Simulation summary

- clean monoclinic HfO2(-111) surface, surface Hf atom (bonded to 6 O, and to O of the adsorbate; 0.9 Å below the adsorbate-free surface's top heavy atom; one of 2 alike) beside intact adsorbed CoCp(CO)2, coverage 0.76 per nm²: HSE06 ΔSCF on r2SCAN+rVV10 geometries (remark: its lab check passed, but had no case like this; its calibration, in a metal, may not carry over; less sure, as electrons probably drifted into a level that the hole pulls down; less sure for a transition metal in a compound) Hf 4f7/2 core-level binding energy (CLBE, from the surface's pre-adsorption vacuum level, aligned to one measured peak) 21.61 eV